Calculated properties

Ir₂CaP₂ (P3₂21) by r²SCAN+rVV10 -> electron band mass 1.05 m0
CaB3C4N (Pmm2) by r2SCAN -> electron band mass 0.44 m0
HfTiSeS5 (Pm) by r²SCAN+rVV10 -> electron band mass 0.28 m0
Ge₂SeCl₂ (P-3m1) by r²SCAN+D4 -> electron band mass 0.34 m0
V₄ZnCdO₁₂ (P-1) by r2SCAN -> electron band mass 2.86 m0
sulvanite NbCu₃S₄ (P-43m) by r²SCAN+rVV10 -> electron band mass 1.24 m0
ZnLiKS₂ (P3m1) by r2SCAN -> electron band mass 0.27 m0
InScTl₂Cl₆ (Fm-3m) by r2SCAN -> electron band mass 1.17 m0
Ga₂ZnO₄ (Imma) by r2SCAN -> electron band mass 0.26 m0
SbSeI (P3m1) by r²SCAN+rVV10 -> electron band mass 0.99 m0
ZnMgAs₄ (F222) by r2SCAN -> electron band mass 0.21 m0
TiHfPb₂O₆ (P4mm) by r2SCAN -> electron band mass 1.20 m0